Computed values

Task: estimate the LAK on r2SCAN geometries result for an O atom (bonded to 1 In and 2 Zn; to 1 In, 1 Ga and 2 Zn without the defect; 3.49 Å from the defect) at interstitial H (charge +1; as a hydroxyl; nearest metals Ga at 2.4 Å, Zn at 2.6 Å, Ga at 2.6 Å, Ga at 3.1 Å and Zn at 3.1 Å) in non-crystalline InGaZnO4 (remark: such values missed their lab check; a learned potential made the glass; the sign means little, as η is near 1).
Answer: ¹⁷O NMR quadrupolar coupling parameter C_Q -2.47 MHz